Computed values

Calculations on the aqueous cleavage of the Si-Si bond of SiH(OH)-SiH2 in the ring SiH(OH)(SiH2)5 (a cluster model of amorphous silicon) by water (3 additional explicit water molecules, pure water, direct pathway without an adduct) with B3LYP-D4/C-PCM (remark: this method missed its lab check) yield a Gibbs free energy increase at 25 °C between the two points that define the ωB97M-V barrier of 105.0 kJ/mol.
With B3LYP-D4/C-PCM, we obtain for the aqueous oxidation of the Si-H bond of Si(SiH3)(NH2)(OH)-H (a cluster model of silicon with nitrogen) by HO2⁻ (stepwise oxidative pathway, 1 M etchant, 3 added explicit waters) (remark: this method missed its lab check; probably overstates the barrier, as another protonated group would leave first; B3LYP-D4 and ωB97M-V disagree, so the saddle may be misplaced) a Gibbs free energy increase at 25 °C between the two points that define the ωB97M-V barrier of 27.5 kJ/mol.
With B3LYP-D4/C-PCM, we obtain for the aqueous cleavage of the Sn-O bond of Sn(OH)3-OSn(OH)2CH3 (a cluster model of a tin-oxo resist) by HF2⁻ (3 extra explicit H2O, [etchant] = 1 M, incoming ligand coordinates to the metal first) (remark: this method missed its lab check; the metal has fewer neighbors than in many solids, so may react far more easily than its film; the metal may hold too few waters; ωB97M-V's barriers on metals are below measured ones; forms with a further bridge, which can be much lower, were left out) a Gibbs free energy increase at 25 °C between the two points that define the ωB97M-V barrier of 47.9 kJ/mol.
With B3LYP-D4/C-PCM, we obtain for the breaking of the Sc-O bond in a cluster model of Sc2O3, ScF2(H2O)-OSc(OH)2(H2O), by aqueous H2O2 along a pathway that preserves the latter's O-O bond (3 extra explicit H2O, [etchant] = 1 M, incoming ligand coordinates to the metal first) (remark: this method missed its lab check; the metal has fewer neighbors than in many solids, so may react far more easily than its film; the metal may hold too few waters; ωB97M-V's barriers on metals are below measured ones; forms with a further bridge, which can be much lower, were left out) a Gibbs free energy increase at 25 °C between the two points that define the ωB97M-V barrier of 38.4 kJ/mol.
With B3LYP-D4/C-PCM, we obtain for the aqueous cleavage of the Si-N bond of Si(NH2)3-NH2 (a cluster model of silicon nitride) by HF2⁻ (2 further explicit waters, etchant at 1 mol/L, associative path) (remark: this method missed its lab check; ωB97M-V's Si-N barriers are far below those from measured etch rates) a Gibbs free energy increase at 25 °C between the two points that define the ωB97M-V barrier of 46.5 kJ/mol.
With B3LYP-D4/C-PCM, we obtain for HF2⁻ attack on an AlF2(H2O)-NHAl(OH)2(H2O) cluster representing AlN with Al–N bond rupture in aqueous medium (3 extra explicit H2O, [etchant] = 1 M, incoming ligand coordinates to the metal first) (remark: this method missed its lab check; the metal has fewer neighbors than in many solids, so may react far more easily than its film; the metal may hold too few waters; ωB97M-V's barriers on metals are below measured ones; forms with a further bridge, which can be much lower, were left out) a Gibbs free energy increase at 25 °C between the two points that define the ωB97M-V barrier of 39.1 kJ/mol.
Calculations on aqueous-phase scission of the silicon–germanium bond in Si(OH)3-Ge(SiH3)3 (a molecular model for SiGe) by the F⁻ ion (explicit solvation by 3 further H2O, 1 mol dm⁻³ etchant, by an associative mechanism) with B3LYP-D4/C-PCM (remark: this method missed its lab check; ωB97M-V's barriers for Ge and SiGe are far above those from measured etch rates) yield a Gibbs free energy increase at 25 °C between the two points that define the ωB97M-V barrier of 51.9 kJ/mol.
Calculations on the reaction of the F⁻ anion with the silicon nitride model compound SiF3-N(SiH3)2 to break the Si–N bond under aqueous conditions (A-type (associative) path, +1 explicit H2O, 1 M etchant) with B3LYP-D4/C-PCM (remark: this method missed its lab check; with so few waters the barrier may be far off; ωB97M-V's Si-N barriers are far below those from measured etch rates) yield a Gibbs free energy increase at 25 °C between the two points that define the ωB97M-V barrier of 78.0 kJ/mol.